Calculated properties

InGaAl2Sb4 (Pmm2); r²SCAN; E_f: -0.24 eV/atom
ScPt5Al2 (I4/mmm); HSE; bulk modulus B: 208 GPa
CaCu2AlS4 (I-42m); v2-sregTM (remark: doubtful: the average over energy may be far from the value at the Fermi level itself, and can even change the other way); N(E) within ~0.2 eV of EF: 0.398 states/eV per atom
Nb6InBi (Pm-3); r²SCAN; mean atomic volume: 19.0 Å^3/atom
In2Ga2PAs3 (R3m), pressure: 2 GPa; GGA-PBEsol; mean atomic volume: 24.0 Å^3/atom
K2HfCl2Br4 (C2/m); r²SCAN; E_f: -2.06 eV/atom
Cu2SnTe3 (Imm2), pressure: 3 GPa; SCAN; N(E) within ~0.2 eV of EF: 0.089 states/eV per atom
CuBi2F8 (C2/m); HSE; net spin moment: 0.09 μ_B/atom